ZrCoCu2 (I4/mmm), neutral B interstitial, 36-atom cell
functional: r2SCAN meta-GGA
density of states within about 0.4 eV of the Fermi level: 0.422 states/eV per atom